Simulation summary

amorphous InGaZnO4 of low density (5.24 g/cm³), O atom (bonded to 2 In and 1 Zn; 2.56 Å from the defect) at an O vacancy holding one H (charge +1; as H on metal; the missing O was bonded to 1 In, 1 Ga and 1 Zn; nearest metals Ga at 1.6 Å, Zn at 2.1 Å, In at 2.5 Å, Zn at 3.0 Å and In at 3.6 Å) / LAK on r2SCAN geometries (remark: such values missed their lab check; a learned potential made the glass) / ¹⁷O NMR quadrupolar coupling parameter C_Q -4.91 MHz